## amorphous In-Zn-O with In:Zn = 2:1, O atom (bonded to 3 In and 1 Zn at 2.04 to 2.57 Å), no defects, quench #2
LAK on r²SCAN geometries results
remark: such values missed their lab check; a learned potential made the glass
nuclear quadrupole coupling constant C_Q of ¹⁷O: 1.74 MHz

## Si(111), with one H on each top Si atom, etch step (*Si)2SiF2 + HCl(g) → (*Si)SiClF2 + *SiH (HCl breaking the Si-Si back bond; once the site has reacted with 1 HF), 1.15 nm² cell
RPBE//r²SCAN+rVV10 results
remark: not checked against measurements
binding energy of the reactant on the surface before reaction (negative if bound): 0.00 eV
reaction energy relative to the separated reactants: -0.13 eV

## (0001)-oriented α-Al2O3 with a hydroxylated surface (15.3 bridging OH sites/nm²), band of the bend of OH bonded to two Al and Hf (the higher in wavenumber of 2 such; one mode per cell) at the reacting site after the step O-H* + HfI4 → O-HfI3* + HI, 1.4 nm² per periodic cell
rev-vdW-DF2 results
remark: not checked against measurements; the product may have lower forms
absolute IR intensity A per cell (E-field perpendicular to the surface): 68 km/mol

## NaTl in Cmcm, r2SCAN structure, axes c < b < a
hybrid DFT (HSE06) results
ballistic conductance per unit area across the (111) plane: 0.468 ×10¹⁵ S/m²

## dissociative electron attachment to gas-phase InH producing In⁻ and H
ωB97M-V//ωB97X-D3(BJ) results
remark: not checked against measurements; an atom's spin-orbit lowering may be too small
thermochemical onset at 0 K: 2.24 eV

## amorphous SiBCN with 8% H (modelled as Si28B24N54C8H10), reaction B-C + H2O → B-OH + H-C of one molecule with one B-C bond, at one 1.59 Å bond picked for a low transition state, with the attacked B bonded to 2 N and 1 C, and the leaving C to 3 B and 1 Si at angles of 99°, 116° and 126° to the bond, with the molecule beside it, before it reacts
r²SCAN+rVV10 results
remark: the glass is a bond-switching model
d(B–C) between the attacked and leaving atoms: 1.66 angstrom
B(attacked)–O(molecule) distance: 1.61 angstrom
r(O_mol···H_transferred): 1.00 angstrom
internuclear distance r from the migrating H to the leaving-group C: 2.38 angstrom

## amorphous In-Ga-Zn oxide (In:Ga:Zn = 4:2:3), O atom (bonded to 3 In and 1 Zn; 2.76 Å from the defect) at interstitial H (charge -1; as a hydroxyl; nearest metals Zn at 2.5 Å, In at 2.5 Å, In at 2.5 Å, In at 2.7 Å and Zn at 2.9 Å)
DFT (r2SCAN) results
remark: such values missed their lab check; a learned potential made the glass; it may ionize in a larger cell; metals trap two of the electrons, and in HSE06 such forms are almost never as stable as charge +1; the sign means little, as η is near 1
nuclear quadrupole coupling constant C_Q of ¹⁷O: -1.65 MHz
electric-field-gradient (EFG) asymmetry η: 0.90

## gas-phase dissociative ionization e⁻ + Bi(OtBu) → Bi + OtBu⁺ (rearranged) + 2 e⁻
ωB97M-V//ωB97X-D3(BJ) results
remark: not checked against measurements
thermochemical onset at 0 K: 8.14 eV

## gas-phase dissociative ionization e⁻ + n-C3F7OCF=CF2 → n-C3F7 + CF2CFO⁺ + 2 e⁻, parent molecule: perfluoro(propyl vinyl ether)
PBE0-D3(BJ)//ωB97X-D3(BJ) results
thermochemical onset at 0 K: 11.60 eV

## amorphous In-Ga-Zn oxide (In:Ga:Zn = 1:1:4), Zn atom (bonded to 4 O; 2.36 Å from the defect) at an O vacancy holding two H (charge +2; as one H on metal and a hydroxyl; the missing O was bonded to 2 Ga and 1 Zn; nearest metals Ga at 1.8 Å, Zn at 1.9 Å, Ga at 2.0 Å, Ga at 3.2 Å and Ga at 3.4 Å)
DFT (r2SCAN) results
remark: such values missed their lab check; a learned potential made the glass
⁶⁷Zn quadrupolar coupling constant C_Q: -15.1 MHz
electric-field-gradient (EFG) asymmetry η: 0.73

## a-InGaZnO (In:Ga:Zn = 5:1:3), In atom (neighbours O at 2.07, 2.10, 2.15, 2.16 and 2.17 Å; nearest metal Zn at 2.97 Å; 5.2 Å from the defect) at an O vacancy (charge +1; the missing O was bonded to 2 In and 2 Zn; nearest metals Zn at 2.0 Å, Zn at 2.0 Å, In at 2.5 Å, In at 2.7 Å and Zn at 2.8 Å)
HSE06 on r²SCAN geometries results
remark: not checked against measurements; a learned potential made the glass; it may ionize in a larger cell; this method's Ga and In couplings were 30 to 70% too small in two measured radicals; the isotropic part lacks core polarization; this form is never the stable one in HSE06
¹¹⁵In isotropic hyperfine coupling constant: 95.0 MHz
A_min(¹¹⁵In) (hyperfine principal value of smallest magnitude): 93.0 MHz
intermediate-magnitude principal value of the ¹¹⁵In hyperfine tensor: 93.0 MHz
principal ¹¹⁵In hyperfine coupling constant of greatest magnitude: 100 MHz

## aluminum-doped monoclinic ZrO2, S.G. P21/c, 6.25% cation-site doping, O-site vacancies 1.56% compensating and 3.12% uncompensated, fully relaxed, single Zr30Al2O61 SQS
r²SCAN+rVV10 results
mean Bader charge on Al atoms: 2.59 e
mean Bader charge on Zr atoms: 2.60 e
mean Bader charge on O atoms: -1.36 e